* Ge7S2Se4Te (space group #160), substitutional Sb on the Te site (Sb_Te), substituted fraction x = 1/4: r2SCAN substitution energy 0.58 eV